Computed values

We ran HSE06 hybrid DFT on Mn3WO6 in R-3 and found that its total magnetic moment per atom is 0.00 μ_B/atom. We ran r2SCAN meta-GGA on HoNi₅Zn₇ in Imm2, #44 and found that its G-modulus is 56 GPa and its E-modulus is 147 GPa. When CdInAsS in Pmn21 is calculated with HSE06 hybrid DFT, the calculated electronic band gap is 0.85 eV. We ran r2SCAN meta-GGA on Hf₂V₂C₃ in C2/m, #12 and found that its bulk modulus is 215 GPa. We ran the study of a defect (r2SCAN, against HSE06's band edges) on interstitial Zn in InGa₂AlO₆ in C2/c, #15 and found that its defect formation energy (DFE) with EF at the center of the band gap, under defect-favoring growth conditions is 1.00 eV and its interstitial E_f at EF = Eg/2 (elemental chemical potential) is 0.35 eV. We ran r2SCAN meta-GGA on CaTi₂N₃ in Immm, #71 and found that its total magnetic moment per atom is 0.00 μ_B/atom. When ScVO₃ in Pnma, #62 is calculated with HSE06 hybrid DFT, the ΔEf is -3.21 eV atom⁻¹. We ran r2SCAN, against HSE06's band edges on Bi on Se's site in Bi3(Se2O5)(SeO3)3F in P21 and found that its position of the defect's donor level below E_CBM is 3.77 eV, its acceptor level above the VBM is 1.37 eV and its deepest defect energy level (above the VBM or below the CBM, whichever is closer) is 1.37 eV. When ScMn₆GaGe₅ in P-6m2, #187 is calculated with r2SCAN meta-GGA, the V/N is 14.3 Å3/atom. We ran r2SCAN meta-GGA on a (101) slab of BaS₃ in P-42₁m, #113 and found that its ionization energy is 4.58 eV. We ran r2SCAN meta-GGA on interstitial H in PrCu₄Al in P-6m2, #187 (remark: 4f moments left out) and found that its interstitial hydrogen binding energy is 0.28 eV, its change in cell volume induced by one extra hydrogen atom is 2.0 Å^3 and its total magnetic moment of the cell with one extra H atom relative to the pristine cell is 0.00 μB. When a (021) slab of Tb₂Zn₂Ga₃ in Cmcm, #63 is calculated with r2SCAN meta-GGA, the surface energy γ is 1.44 J/m². When a (20-1) slab of Ba₂Rh₂In in C2/c, #15 is calculated with r2SCAN+rVV10, the surface energy γ is 0.83 J/m². When HfPS in Immm is calculated with r2SCAN+rVV10, the ΔEf is -1.46 eV atom⁻¹. We ran r2SCAN meta-GGA on a (331) slab of Ti₂ReIn in Fm-3m, #225 and found that its surface energy γ is 1.95 J/m². We ran r2SCAN meta-GGA on a (511) slab of ZrGa₂ in Cmmm, #65 and found that its vacuum work function is 3.99 eV.